Simulation summary

The (101̄1) face of Na₃Bi intermetallic in P3̄c1 (10.3 Å film) was studied in HSE06, where its average nearest-neighbor distance equals 3.139 Å, its slab thickness between the outermost nuclei equals 9.343 Å and its minimum distance between any two atoms equals 3.047 Å.
a (1 0 0)-oriented In₃B₂PAs₄ surface in Imm2 (7.6 Å film) was studied in r²SCAN, where its average nearest-neighbor distance equals 2.279 Å, its slab thickness between the outermost nuclei equals 6.983 Å and its minimum distance between any two atoms equals 1.926 Å.
The (101̄0) face of Y₆GaSb₂ (yttrium gallium antimonide) in P6̄2m (14.1 Å film) was studied in r²SCAN, where its average nearest-neighbor distance equals 3.052 Å, its slab thickness between the outermost nuclei equals 12.19 Å and its minimum distance between any two atoms equals 2.947 Å.
A sheet of VSn₂S₄Se₂ in C2/m (2 layers) was studied in r2SCAN+D3(BJ), where its average nearest-neighbor distance equals 2.489 Å, its separation of the outermost nuclei along the surface normal equals 9.350 Å and its mean interlayer spacing ⟨d⟩ equals 5.927 Å.